Simulation summary

With HSE06 hybrid DFT, we obtain for the Al(Si)-B(C) complex in 4H-SiC a magnetic moment (q = +4) of 0 Bohr magnetons, a magnetic moment (q = 0) of 0 Bohr magnetons, a magnetic moment (q = -1) of 1 Bohr magnetons and a magnetic moment (q = -2) of 0 Bohr magnetons. Calculations on the Hf(Ga)-V(O) complex in beta-Ga2O3 with HSE06 hybrid DFT yield a magnetic moment (q = +1) of 0 Bohr magnetons. Calculations on the P(Ge)-H(i) complex in quartz-type GeO2 with HSE06 hybrid DFT (remark: the host may rearrange around P_Ge–H_i(0)) yield a magnetic moment (q = 0) of 0 Bohr magnetons. Calculations on the Nb(Hf)-O(i) complex in baddeleyite-type HfO2 with HSE06 hybrid DFT (remark: the host may rearrange around Nb_Hf–O_i(-3)) yield a magnetic moment (q = -3) of 2 Bohr magnetons. Calculations on the Cl(O)-Hf(Al) complex in α-Al2O3 [R-3c] with HSE06 hybrid DFT (remark: the host may rearrange around Cl_O–Hf_Al(-3); some electrons of Cl_O–Hf_Al(-3) may be the host's own; a lower state of Cl_O–Hf_Al(-3) may be missing) yield a magnetic moment (q = -3) of 1 Bohr magnetons.